First-principles data

We ran r2SCAN meta-GGA on CrRhPt$_{4}$ intermetallic in #70 and found that its size of the spin moment per chromium atom with spin-orbit interaction included is 3.03 μ_B. We ran r2SCAN meta-GGA on YAcCu2Ge2 in P-3m1 and found that its L* is 74, its CIELAB red-green coordinate a* is 3, its b* value is 10 and its CIELAB chroma C* is 11. When Hf5GaSb3 in P63/mcm is calculated with r2SCAN meta-GGA, the avg. Bader vol. (Hf) is 16.1 Å3, the avg. Bader vol. (Ga) is 19.9 Å3 and the avg. Bader vol. (Sb) is 27.8 Å3. When sodium silver neptunium selenide (Na$_{2}$AgNpSe$_{4}$) in #10 is calculated with r2SCAN meta-GGA, the maximum ρλ over the transport axes is 145 ×10⁻¹⁶ Ω m² and the spin polarization of the current is 69 %. When Ba$_{2}$MgBi$_{3}$ intermetallic in #62 is calculated with r²SCAN+rVV10, the formation energy is -0.86 eV per atom. We ran r2SCAN meta-GGA on Cs3GeF7 in P4/mbm and found that its avg. Bader charge (Cs) is 0.93 e, its avg. Bader charge (Ge) is 2.79 e and its avg. Bader charge (F) is -0.80 e. We ran r²SCAN+rVV10 on K2PdWS4 in Fddd and found that its mean atomic volume is 25.5 Å³/atom. We ran r2SCAN meta-GGA on FePt$_{5}$ intermetallic in #189 and found that its V$_{zz}$(Fe) is 1.33 ×10²¹ V/m² and its EFG asymmetry (Fe) is 0.00. We ran r²SCAN+rVV10 on B1 holmium antimonide and found that its shear modulus is 43.5 GPa, its Young's modulus of elasticity is 108 GPa, its lateral contraction ratio ν is 0.24, its density is 8.26 g cm⁻³, its bulk modulus is 68.4 GPa and its universal anisotropic index is 1.2. When Ta4NbIr5 in P4/mmm is calculated with r2SCAN meta-GGA, the avg. Bader charge (Ta) is 1.31 e, the avg. Bader charge (Nb) is 1.21 e and the avg. Bader charge (Ir) is -1.29 e. When Ca$_{2}$LaCu$_{4}$Ga$_{2}$ intermetallic in #12 is calculated with r2SCAN meta-GGA, the bulk modulus K is 66 GPa. When cesium rubidium vanadium oxide (Cs$_{3}$RbV$_{2}$O$_{7}$) in #12 is calculated with r²SCAN shifted to the HSE06 gap, the index of refraction at 589 nm for light polarized 40° from the c-axis is 1.75, the n$_{b}$(589 nm) is 1.84 and the index of refraction at 589 nm along a principal axis tilted 27° from a is 1.85.